Relaxed structures from a DFT study of interstitial H near the interface of h-BN on monolayer WSe2

They can include metastable forms and reference structures, such as a clean host or a free molecule. Learned potentials proposed many of the starting structures, and made any amorphous part.

A periodic cell (B84HN84Se32W16, net moment 1 μB), relaxed in r2SCAN+rVV10:
217
Lattice="13.1978 0 0 0 11.4296 0 0 0 16.7688" pbc="T T T"
Se 1.405 2.147 1.585
Se 4.7 2.147 1.584
Se 8.012 2.148 1.58
Se 11.306 2.146 1.592
Se 3.057 4.995 1.588
Se 6.367 5 1.558
Se 9.662 4.995 1.59
Se 12.967 5.004 1.564
Se 1.403 7.858 1.589
Se 4.705 7.853 1.578
Se 8.006 7.856 1.589
Se 11.309 7.857 1.585
Se 3.061 10.72 1.556
Se 6.359 10.711 1.561
Se 9.677 10.72 1.551
Se 12.959 10.71 1.591
W 3.047 1.17 3.241
W 6.361 1.19 3.23
W 9.647 1.165 3.242
W 12.961 1.19 3.247
W 1.393 4.05 3.247
W 4.74 4.067 3.242
W 7.991 4.051 3.243
W 11.34 4.067 3.248
W 3.06 6.905 3.243
W 6.345 6.881 3.24
W 9.662 6.904 3.245
W 12.947 6.886 3.248
W 1.442 9.779 3.244
W 4.688 9.764 3.229
W 8.047 9.788 3.231
W 11.289 9.763 3.244
Se 1.41 2.143 4.908
Se 4.708 2.141 4.893
Se 8.003 2.141 4.899
Se 11.301 2.142 4.901
Se 3.062 4.996 4.902
Se 6.367 5.003 4.927
Se 9.657 4.996 4.903
Se 12.968 5.003 4.932
Se 1.407 7.859 4.903
Se 4.708 7.863 4.899
Se 8.001 7.866 4.891
Se 11.305 7.859 4.908
Se 3.073 10.717 4.923
Se 6.359 10.709 4.883
Se 9.665 10.716 4.928
Se 12.959 10.708 4.902
B 4.461 1.56 8.346
B 8.703 2.377 8.35
B 6.346 3.193 8.346
B 7.761 7.274 8.35
B 5.403 8.09 8.345
B 3.046 8.907 8.347
B 9.646 8.907 8.348
N 4.461 9.18 8.348
N 3.99 0.2 8.355
N 10.589 0.2 8.363
B 0.219 0.743 8.371
B 6.818 0.743 8.357
N 1.633 1.015 8.365
N 8.232 1.015 8.357
B 11.06 1.56 8.356
N 5.876 1.832 8.353
N 12.475 1.832 8.365
B 2.103 2.376 8.354
N 3.517 2.649 8.358
N 10.116 2.649 8.362
B 12.945 3.192 8.357
N 1.161 3.465 8.361
N 7.76 3.466 8.354
B 3.988 4.009 8.366
B 10.588 4.009 8.372
N 5.403 4.281 8.359
N 12.002 4.28 8.368
B 1.633 4.826 8.371
B 8.233 4.826 8.366
N 3.047 5.098 8.396
N 9.646 5.098 8.398
B 5.875 5.641 8.353
B 12.474 5.641 8.364
N 0.691 5.914 8.37
N 7.29 5.915 8.361
B 3.518 6.457 8.368
B 10.118 6.457 8.372
N 4.933 6.73 8.361
N 11.531 6.729 8.37
B 1.161 7.275 8.359
N 2.576 7.546 8.362
N 9.175 7.546 8.36
B 12.002 8.09 8.358
N 0.218 8.363 8.365
N 6.817 8.363 8.353
N 11.06 9.18 8.358
B 0.689 9.724 8.369
B 7.289 9.723 8.356
N 2.103 9.995 8.359
N 8.702 9.995 8.355
B 4.932 10.541 8.354
B 11.532 10.541 8.368
N 6.346 10.813 8.385
N 12.945 10.812 8.397
B 2.575 11.356 8.352
B 9.175 11.356 8.35
B 6.344 10.813 11.518
B 3.983 0.203 11.595
B 10.59 0.201 11.625
N 0.217 0.745 11.637
N 6.815 0.743 11.582
B 1.629 1.018 11.628
B 8.235 1.018 11.597
N 4.459 1.561 11.611
N 11.058 1.561 11.635
B 5.87 1.837 11.596
B 12.473 1.834 11.634
N 2.102 2.378 11.633
N 8.701 2.377 11.626
B 3.513 2.651 11.623
B 10.117 2.65 11.63
N 6.344 3.193 11.626
N 12.943 3.194 11.639
B 1.158 3.467 11.634
B 7.758 3.466 11.625
N 3.987 4.01 11.634
N 10.586 4.01 11.64
B 5.4 4.282 11.629
B 12.001 4.283 11.637
N 1.63 4.827 11.638
N 8.229 4.826 11.639
B 3.043 5.098 11.633
B 9.644 5.098 11.636
N 5.872 5.642 11.636
N 12.471 5.643 11.64
B 0.687 5.915 11.636
B 7.286 5.913 11.63
N 3.516 6.459 11.635
N 10.114 6.46 11.639
B 4.928 6.728 11.625
B 11.529 6.731 11.637
N 1.159 7.276 11.639
N 7.758 7.275 11.627
B 2.572 7.546 11.63
B 9.173 7.547 11.626
N 5.401 8.092 11.613
N 12.001 8.092 11.64
B 0.217 8.364 11.635
B 6.815 8.358 11.598
N 3.045 8.908 11.625
N 9.643 8.909 11.626
B 4.456 9.176 11.597
B 11.06 9.181 11.631
N 0.689 9.725 11.637
N 7.286 9.726 11.584
B 2.101 9.997 11.624
B 8.707 9.997 11.597
N 4.932 10.541 11.582
N 11.53 10.541 11.635
B 12.944 10.814 11.634
N 2.574 11.358 11.624
N 9.173 11.358 11.613
H 6.345 10.803 13.615
N 6.346 10.805 14.655
N 3.984 0.193 14.939
N 10.585 0.191 14.913
B 0.213 0.734 14.9
B 6.839 0.797 14.908
N 1.629 1.007 14.915
N 8.234 1.012 14.94
B 4.455 1.56 14.937
B 11.061 1.555 14.919
N 5.878 1.83 14.944
N 12.472 1.823 14.905
B 2.1 2.369 14.918
B 8.712 2.383 14.947
N 3.519 2.64 14.914
N 10.118 2.643 14.922
B 6.35 3.202 14.95
B 12.945 3.184 14.911
N 1.163 3.457 14.906
N 7.762 3.461 14.94
B 3.989 4.005 14.905
B 10.592 4.004 14.904
N 5.404 4.278 14.924
N 12.004 4.272 14.902
B 1.633 4.818 14.894
B 8.239 4.822 14.919
N 3.049 5.09 14.87
N 9.648 5.09 14.881
B 5.878 5.637 14.928
B 12.476 5.632 14.907
N 0.692 5.905 14.899
N 7.292 5.907 14.929
B 3.516 6.449 14.905
B 10.124 6.446 14.908
N 4.934 6.726 14.916
N 11.534 6.72 14.906
B 1.158 7.264 14.916
N 2.575 7.537 14.92
N 9.179 7.537 14.934
B 5.4 8.077 14.942
B 12.005 8.079 14.92
N 0.218 8.354 14.911
N 6.82 8.353 14.947
B 3.03 8.894 14.947
B 9.659 8.889 14.949
N 11.062 9.171 14.927
B 0.682 9.714 14.908
B 7.33 9.669 14.913
N 2.099 9.987 14.93
N 8.705 9.984 14.945
B 4.869 10.522 14.912
B 11.532 10.531 14.908
N 12.942 10.804 14.876
B 2.557 11.348 14.94
B 9.183 11.35 14.936
B 7.771 7.256 14.95
N 4.455 9.173 14.95

A periodic cell (B84HN84Se32W16, net moment 1 μB), relaxed in r2SCAN+rVV10:
217
Lattice="13.1978 0 0 0 11.4296 0 0 0 16.7688" pbc="T T T"
Se 1.765 0.382 1.56
Se 5.054 0.375 1.582
Se 8.374 0.384 1.552
Se 11.661 0.373 1.589
Se 0.104 3.232 1.587
Se 3.398 3.236 1.59
Se 6.704 3.231 1.581
Se 10.003 3.237 1.592
Se 1.756 6.085 1.587
Se 5.065 6.087 1.553
Se 8.361 6.081 1.582
Se 11.67 6.092 1.56
Se 3.396 8.948 1.579
Se 10.01 8.948 1.58
Se 0.101 8.952 1.592
Se 6.7 8.95 1.563
W 1.745 2.259 3.247
W 5.057 2.28 3.242
W 8.344 2.257 3.242
W 11.658 2.279 3.247
W 0.092 5.139 3.247
W 6.691 5.139 3.239
W 3.437 5.159 3.243
W 10.039 5.161 3.244
W 1.757 7.993 3.244
W 5.042 7.971 3.229
W 8.357 7.993 3.23
W 11.645 7.971 3.244
W 0.14 10.875 3.246
W 3.389 10.854 3.24
W 6.742 10.878 3.229
W 9.989 10.855 3.241
Se 1.771 0.378 4.931
Se 5.063 0.368 4.894
Se 8.364 0.377 4.925
Se 11.656 0.369 4.903
Se 0.105 3.232 4.91
Se 3.403 3.237 4.899
Se 6.703 3.233 4.903
Se 9.998 3.238 4.899
Se 1.761 6.086 4.904
Se 5.069 6.097 4.922
Se 8.356 6.091 4.896
Se 11.666 6.094 4.932
Se 3.408 8.945 4.899
Se 9.998 8.945 4.899
Se 0.101 8.951 4.9
Se 6.699 8.952 4.879
B 6.719 1.241 8.345
B 6.248 3.69 8.35
B 8.134 5.322 8.349
B 5.776 6.139 8.347
B 3.419 6.955 8.347
B 10.019 6.955 8.348
B 2.948 9.404 8.348
B 9.548 9.404 8.346
B 4.833 11.038 8.345
N 6.249 11.309 8.348
B 2.476 0.424 8.355
B 9.076 0.425 8.351
N 3.89 0.697 8.36
N 10.489 0.697 8.365
B 0.12 1.241 8.357
N 1.534 1.514 8.367
N 8.133 1.514 8.361
B 4.362 2.057 8.365
B 10.961 2.057 8.371
N 5.776 2.329 8.355
N 12.375 2.329 8.365
B 2.006 2.874 8.373
B 8.606 2.874 8.369
N 3.42 3.145 8.396
N 10.019 3.145 8.397
B 12.847 3.689 8.36
N 1.064 3.962 8.369
N 7.663 3.963 8.361
B 3.891 4.505 8.365
B 10.491 4.505 8.368
N 5.305 4.778 8.356
N 11.904 4.778 8.366
B 1.534 5.323 8.358
N 2.949 5.594 8.358
N 9.548 5.594 8.356
B 12.375 6.139 8.36
N 0.591 6.411 8.368
N 7.19 6.411 8.356
N 4.833 7.229 8.355
N 11.432 7.228 8.365
B 1.062 7.772 8.369
B 7.662 7.771 8.355
N 2.476 8.043 8.356
N 9.075 8.043 8.351
B 5.305 8.589 8.356
B 11.905 8.588 8.37
N 0.12 8.86 8.397
N 6.719 8.86 8.384
N 4.363 9.677 8.354
N 10.962 9.677 8.361
B 0.592 10.22 8.368
B 7.191 10.221 8.353
N 2.006 10.492 8.36
N 8.605 10.492 8.352
B 11.433 11.038 8.355
N 12.847 11.309 8.361
B 6.716 8.866 11.518
N 2.474 0.43 11.633
N 9.073 0.429 11.626
B 3.886 0.704 11.622
B 10.489 0.703 11.63
N 0.117 1.247 11.638
N 6.716 1.245 11.625
B 1.531 1.519 11.633
B 8.131 1.519 11.625
N 4.359 2.062 11.633
N 10.958 2.063 11.639
B 5.772 2.335 11.628
B 12.373 2.335 11.636
N 2.002 2.879 11.637
N 8.601 2.878 11.638
B 3.415 3.151 11.632
B 10.016 3.151 11.635
N 6.244 3.695 11.635
N 12.844 3.696 11.639
B 1.06 3.968 11.636
B 7.659 3.966 11.63
N 3.888 4.512 11.634
N 10.487 4.512 11.638
B 5.301 4.781 11.624
B 11.902 4.784 11.636
N 1.532 5.328 11.638
N 8.13 5.328 11.626
B 2.944 5.599 11.629
B 9.546 5.599 11.625
N 5.774 6.144 11.612
N 12.373 6.145 11.639
B 0.589 6.417 11.635
B 7.187 6.411 11.597
N 3.417 6.961 11.624
N 10.016 6.961 11.626
B 4.828 7.228 11.595
B 11.432 7.233 11.63
N 1.061 7.778 11.636
N 7.658 7.778 11.583
B 2.473 8.049 11.623
B 9.079 8.049 11.597
N 5.304 8.594 11.581
N 11.902 8.594 11.635
B 0.119 8.867 11.633
N 2.946 9.41 11.623
N 9.545 9.41 11.612
B 4.355 9.685 11.595
B 10.962 9.683 11.624
N 0.589 10.227 11.637
N 7.187 10.225 11.583
B 2.002 10.5 11.628
B 8.607 10.501 11.597
N 4.831 11.043 11.611
N 11.43 11.043 11.635
B 6.242 11.319 11.596
B 12.845 11.316 11.634
H 6.723 8.868 13.614
N 6.719 8.867 14.654
B 2.473 0.429 14.915
B 9.085 0.444 14.944
N 3.892 0.701 14.911
N 10.491 0.703 14.918
B 0.121 1.245 14.91
B 6.724 1.263 14.949
N 1.536 1.517 14.898
N 8.135 1.522 14.931
B 4.362 2.066 14.905
B 10.966 2.064 14.903
N 5.777 2.339 14.926
N 12.377 2.333 14.904
B 2.006 2.878 14.891
B 8.612 2.882 14.915
N 3.422 3.151 14.87
N 10.021 3.15 14.88
B 6.251 3.698 14.931
B 12.85 3.692 14.909
N 1.065 3.966 14.899
N 7.665 3.968 14.928
B 3.889 4.51 14.907
B 10.497 4.506 14.911
N 5.307 4.787 14.919
N 11.907 4.781 14.909
B 1.531 5.325 14.916
B 8.144 5.317 14.948
N 2.948 5.598 14.923
N 9.552 5.597 14.937
B 5.773 6.138 14.938
B 12.378 6.14 14.917
N 0.591 6.414 14.907
N 7.193 6.414 14.941
B 10.032 6.949 14.948
B 3.403 6.955 14.946
N 4.828 7.234 14.94
N 11.434 7.231 14.92
B 7.703 7.73 14.911
B 1.055 7.774 14.908
N 2.472 8.047 14.932
N 9.078 8.045 14.948
B 5.242 8.583 14.907
B 11.905 8.591 14.905
N 0.117 8.864 14.876
B 2.93 9.409 14.944
B 9.557 9.411 14.94
N 4.358 9.683 14.941
N 10.959 9.682 14.915
B 0.586 10.224 14.903
B 7.212 10.287 14.912
N 2.002 10.497 14.92
N 8.607 10.502 14.944
B 11.434 11.045 14.919
B 4.828 11.051 14.938
N 6.25 11.32 14.948
N 12.845 11.313 14.908

A periodic cell (B84HN84Se32W16, charge -1), relaxed in r2SCAN+rVV10:
217
Lattice="13.1978 0 0 0 11.4296 0 0 0 16.7688" pbc="T T T"
Se 2.032 0.888 1.57
Se 5.328 0.883 1.57
Se 8.629 0.886 1.568
Se 11.926 0.885 1.57
Se 0.378 3.748 1.57
Se 3.678 3.745 1.571
Se 6.976 3.746 1.57
Se 10.276 3.745 1.568
Se 2.029 6.6 1.57
Se 5.331 6.603 1.569
Se 8.625 6.6 1.568
Se 11.929 6.604 1.569
Se 0.378 9.46 1.569
Se 3.678 9.462 1.568
Se 6.976 9.459 1.558
Se 10.274 9.462 1.569
W 2.029 2.793 3.236
W 5.329 2.791 3.235
W 8.627 2.792 3.235
W 11.927 2.792 3.233
W 6.979 5.649 3.237
W 0.38 5.65 3.237
W 3.681 5.651 3.236
W 10.278 5.651 3.233
W 2.03 8.507 3.234
W 5.332 8.509 3.233
W 8.624 8.508 3.231
W 11.926 8.508 3.235
W 0.381 11.366 3.235
W 3.68 11.364 3.237
W 6.98 11.36 3.232
W 10.278 11.364 3.237
Se 2.03 0.887 4.901
Se 5.331 0.886 4.901
Se 8.627 0.886 4.899
Se 11.927 0.888 4.901
Se 0.375 3.743 4.9
Se 3.68 3.746 4.9
Se 6.975 3.742 4.901
Se 10.277 3.747 4.898
Se 2.03 6.603 4.901
Se 5.33 6.604 4.9
Se 8.628 6.604 4.899
Se 11.927 6.603 4.9
Se 0.379 9.461 4.898
Se 3.678 9.457 4.9
Se 6.978 9.46 4.9
Se 10.272 9.457 4.899
N 6.326 0.19 8.342
N 12.926 0.19 8.334
B 2.555 0.735 8.341
B 9.153 0.734 8.342
N 3.968 1.007 8.337
N 10.568 1.007 8.333
B 0.199 1.551 8.335
B 6.797 1.55 8.339
N 1.612 1.825 8.344
N 8.211 1.824 8.342
B 4.44 2.367 8.347
B 11.038 2.368 8.342
N 5.854 2.64 8.328
N 12.453 2.64 8.326
B 6.326 4 8.338
B 12.925 4.001 8.335
N 1.142 4.274 8.347
N 7.74 4.273 8.345
B 3.97 4.816 8.349
B 10.567 4.816 8.345
N 5.383 5.088 8.334
N 11.982 5.089 8.329
B 1.613 5.634 8.34
B 8.21 5.634 8.343
N 3.027 5.905 8.335
N 9.626 5.905 8.333
B 5.854 6.451 8.346
B 12.453 6.451 8.336
N 0.669 6.722 8.332
N 7.268 6.722 8.34
B 3.499 7.267 8.339
B 10.096 7.267 8.338
N 11.511 7.539 8.342
B 1.141 8.083 8.344
N 2.555 8.355 8.328
N 9.154 8.355 8.334
B 3.029 9.716 8.342
B 9.625 9.715 8.345
N 11.04 9.988 8.349
B 0.67 10.531 8.348
N 2.084 10.804 8.333
N 8.683 10.803 8.34
B 4.913 11.347 8.35
B 11.511 11.348 8.341
B 2.084 3.185 8.357
B 8.682 3.184 8.355
N 3.497 3.456 8.367
N 10.096 3.456 8.362
N 4.912 7.539 8.35
B 7.738 8.084 8.36
B 5.385 8.9 8.373
B 11.982 8.9 8.357
N 0.199 9.171 8.365
N 6.797 9.171 8.372
N 4.441 9.988 8.355
B 7.268 10.529 8.364
B 6.333 0.193 11.602
B 12.921 0.194 11.611
N 2.553 0.739 11.612
N 9.156 0.745 11.583
B 3.973 1.008 11.616
B 10.565 1.012 11.6
N 0.197 1.555 11.61
N 6.797 1.563 11.58
B 1.613 1.826 11.614
B 8.21 1.829 11.588
N 4.44 2.373 11.612
N 11.04 2.373 11.603
B 5.855 2.647 11.6
B 12.453 2.643 11.61
N 2.083 3.188 11.615
N 8.684 3.19 11.595
B 3.499 3.461 11.614
B 10.096 3.461 11.6
N 6.325 4.008 11.603
N 12.925 4.004 11.611
B 1.141 4.276 11.612
B 7.74 4.279 11.594
N 3.968 4.822 11.61
N 10.57 4.82 11.6
B 5.385 5.101 11.613
B 11.981 5.093 11.606
N 1.61 5.636 11.606
N 8.213 5.635 11.581
B 3.025 5.911 11.6
B 9.625 5.91 11.588
N 5.853 6.456 11.617
N 12.453 6.453 11.604
B 0.668 6.726 11.605
B 7.274 6.735 11.602
N 3.49 7.269 11.581
N 10.1 7.267 11.581
B 11.508 7.542 11.599
B 4.909 7.553 11.603
N 1.136 8.086 11.601
N 7.75 8.075 11.612
B 2.552 8.359 11.59
B 9.144 8.354 11.602
N 5.364 8.901 11.614
N 11.979 8.903 11.608
B 0.193 9.175 11.607
N 3.018 9.72 11.584
N 9.623 9.72 11.617
B 4.441 9.984 11.603
B 11.03 9.991 11.614
N 0.665 10.536 11.608
N 7.273 10.554 11.613
B 2.081 10.807 11.602
B 8.671 10.811 11.603
N 4.91 11.354 11.617
N 11.509 11.353 11.609
B 6.796 9.177 11.914
H 6.797 9.176 13.276
B 6.797 9.178 14.627
B 6.318 0.192 14.923
B 12.924 0.2 14.903
N 1.139 0.472 14.91
N 7.739 0.469 14.911
B 3.968 1.016 14.938
B 10.568 1.015 14.922
N 5.379 1.292 14.922
N 11.983 1.289 14.885
B 1.611 1.832 14.909
B 8.208 1.823 14.91
N 3.023 2.106 14.928
N 9.625 2.103 14.919
B 5.853 2.646 14.919
B 12.452 2.649 14.889
N 0.668 2.92 14.892
N 7.268 2.917 14.912
B 3.497 3.465 14.926
B 10.094 3.464 14.909
N 4.909 3.735 14.933
N 11.51 3.737 14.902
B 1.14 4.281 14.907
B 7.737 4.277 14.93
N 2.552 4.552 14.919
N 9.153 4.552 14.914
B 5.382 5.096 14.95
B 11.98 5.099 14.906
N 0.198 5.37 14.915
B 3.027 5.914 14.914
B 9.619 5.918 14.898
N 4.436 6.18 14.946
N 11.039 6.185 14.903
B 0.673 6.732 14.903
B 7.26 6.733 14.934
N 2.084 7.002 14.884
N 8.683 7.002 14.889
B 4.921 7.543 14.932
B 11.512 7.547 14.917
N 6.32 7.801 14.938
N 12.928 7.819 14.917
B 2.563 8.364 14.898
B 9.152 8.371 14.921
N 3.97 8.634 14.906
N 10.575 8.634 14.936
B 0.202 9.18 14.917
N 1.614 9.452 14.915
N 8.23 9.454 14.933
B 4.448 10 14.938
B 11.041 9.995 14.941
N 5.842 10.281 14.933
N 12.456 10.269 14.924
B 2.085 10.813 14.931
B 8.684 10.802 14.941
N 6.796 5.363 14.966
N 3.493 11.088 14.963
N 10.103 11.086 14.963

A periodic cell (B84HN84Se32W16, charge -1), relaxed in r2SCAN+rVV10:
217
Lattice="13.1978 0 0 0 11.4296 0 0 0 16.7688" pbc="T T T"
Se 7.044 0.998 1.549
Se 0.445 0.998 1.568
Se 3.743 1 1.566
Se 10.341 0.999 1.565
Se 2.098 3.857 1.568
Se 5.394 3.851 1.566
Se 8.697 3.854 1.564
Se 11.995 3.852 1.567
Se 0.444 6.714 1.568
Se 3.746 6.713 1.57
Se 7.04 6.712 1.566
Se 10.343 6.713 1.567
Se 2.097 9.567 1.567
Se 5.399 9.571 1.566
Se 8.692 9.567 1.564
Se 11.997 9.572 1.567
W 2.095 0.043 3.233
W 8.688 0.047 3.226
W 11.993 0.047 3.233
W 5.402 0.05 3.227
W 0.448 2.904 3.234
W 3.746 2.903 3.232
W 7.047 2.895 3.227
W 10.346 2.902 3.231
W 2.096 5.762 3.235
W 5.395 5.757 3.234
W 8.693 5.761 3.232
W 11.993 5.758 3.233
W 0.447 8.618 3.234
W 3.748 8.618 3.235
W 7.045 8.616 3.231
W 10.347 8.618 3.231
Se 0.446 0.998 4.897
Se 3.745 0.998 4.894
Se 7.045 0.998 4.894
Se 10.338 0.998 4.894
Se 5.397 3.849 4.895
Se 2.099 3.856 4.899
Se 8.696 3.854 4.892
Se 11.992 3.852 4.898
Se 0.442 6.714 4.899
Se 3.746 6.713 4.899
Se 7.043 6.714 4.897
Se 10.343 6.713 4.896
Se 2.096 9.567 4.899
Se 5.4 9.574 4.894
Se 8.693 9.569 4.892
Se 11.996 9.571 4.897
B 2.863 0.246 8.339
B 9.461 0.246 8.297
N 4.276 0.517 8.315
N 10.875 0.517 8.33
B 0.505 1.062 8.342
B 7.103 1.062 8.257
N 1.919 1.335 8.335
N 8.519 1.335 8.252
B 4.747 1.878 8.286
B 11.346 1.878 8.322
N 6.16 2.152 8.253
N 12.76 2.151 8.339
B 2.39 2.695 8.335
B 8.988 2.695 8.286
N 3.803 2.967 8.299
N 10.403 2.967 8.299
B 6.631 3.511 8.298
N 8.045 3.783 8.315
B 4.275 4.328 8.321
B 10.874 4.328 8.335
N 5.689 4.601 8.325
B 8.517 5.143 8.337
N 3.332 5.416 8.344
N 9.931 5.416 8.336
B 6.161 5.96 8.337
N 7.575 6.232 8.347
B 3.804 6.777 8.343
B 10.402 6.777 8.344
N 5.218 7.049 8.331
B 8.046 7.592 8.325
N 9.46 7.866 8.332
B 5.689 8.41 8.319
N 7.103 8.681 8.295
B 9.931 9.227 8.338
N 4.746 9.498 8.334
B 7.575 10.043 8.284
N 8.989 10.316 8.309
B 5.218 10.858 8.302
N 0.033 11.131 8.348
N 6.631 11.129 8.255
B 0.033 3.512 8.363
N 1.446 3.783 8.371
N 12.288 4.601 8.367
B 1.918 5.144 8.369
B 12.76 5.961 8.372
N 0.976 6.232 8.382
N 11.817 7.049 8.355
B 1.447 7.593 8.362
N 2.861 7.866 8.351
B 12.287 8.41 8.358
N 0.504 8.682 8.35
B 3.333 9.226 8.352
N 11.344 9.498 8.363
B 0.977 10.043 8.354
N 2.39 10.316 8.359
B 11.817 10.859 8.351
N 7.099 1.065 11.231
B 8.505 1.336 11.417
B 6.163 2.147 11.419
B 6.631 11.142 11.419
N 9.452 0.251 11.509
B 4.275 0.521 11.548
N 4.747 1.881 11.512
N 8.982 2.695 11.51
N 6.628 3.51 11.513
B 8.041 3.784 11.548
N 7.569 10.049 11.51
B 8.982 10.321 11.545
N 5.218 10.864 11.513
N 2.86 0.249 11.61
B 10.864 0.521 11.59
N 0.5 1.065 11.64
B 1.916 1.336 11.632
N 11.34 1.881 11.607
B 12.754 2.153 11.638
N 2.389 2.697 11.63
B 3.805 2.967 11.594
B 10.393 2.967 11.592
N 0.029 3.513 11.645
B 1.445 3.785 11.647
N 4.273 4.329 11.611
N 10.868 4.329 11.629
B 5.689 4.598 11.595
B 12.283 4.601 11.646
N 1.916 5.146 11.647
N 8.512 5.146 11.61
B 3.331 5.418 11.642
B 9.925 5.418 11.631
N 6.157 5.962 11.629
N 12.755 5.963 11.647
B 7.571 6.236 11.63
N 3.801 6.78 11.645
N 10.398 6.78 11.638
B 5.216 7.052 11.639
B 11.812 7.052 11.645
N 1.444 7.597 11.648
N 8.041 7.598 11.626
B 2.86 7.87 11.648
B 9.455 7.87 11.628
N 5.686 8.414 11.611
N 12.283 8.413 11.641
B 0.5 8.685 11.648
B 7.1 8.69 11.593
N 3.331 9.23 11.631
N 9.926 9.231 11.605
B 4.747 9.505 11.595
B 11.339 9.502 11.628
N 0.972 10.046 11.642
B 2.388 10.319 11.633
N 11.81 10.863 11.625
B 0.027 11.134 11.642
B 0.972 6.235 11.652
H 7.094 1.058 13.467
B 7.096 1.056 14.682
B 2.869 0.244 14.915
B 0.504 1.059 14.917
N 1.915 1.331 14.922
N 12.759 2.148 14.931
B 2.385 2.693 14.946
B 0.027 3.509 14.904
N 1.438 3.781 14.896
N 8.037 3.772 14.949
B 10.867 4.322 14.94
N 12.282 4.599 14.894
B 1.909 5.141 14.9
B 8.504 5.124 14.916
N 3.32 5.414 14.934
N 9.923 5.41 14.914
B 6.15 5.952 14.946
B 12.75 5.958 14.882
N 0.966 6.23 14.875
N 7.566 6.221 14.91
B 3.794 6.772 14.931
B 10.39 6.772 14.901
N 5.206 7.041 14.947
N 11.807 7.046 14.891
B 1.438 7.59 14.896
B 8.034 7.583 14.944
N 2.849 7.86 14.914
N 9.45 7.861 14.912
B 12.276 8.409 14.89
N 0.496 8.679 14.903
B 3.327 9.222 14.923
B 9.914 9.23 14.909
N 11.336 9.495 14.884
B 0.973 10.041 14.897
N 2.385 10.312 14.893
B 11.811 10.857 14.918
N 0.03 11.127 14.905
B 9.45 0.256 15.022
N 4.274 0.513 14.951
N 10.879 0.513 14.976
B 4.754 1.882 15.042
B 11.342 1.874 14.978
B 8.983 2.672 15.037
N 3.788 2.968 15.021
N 10.406 2.966 15.014
B 6.613 3.493 15.026
B 4.266 4.324 14.987
N 5.676 4.601 14.989
B 5.68 8.402 14.982
N 7.094 8.664 15.016
N 4.733 9.485 14.975
B 7.553 10.042 15.038
N 8.979 10.312 14.952
B 5.227 10.849 15.021
N 8.537 1.333 15.108
N 6.137 2.164 15.111
N 6.616 11.1 15.107
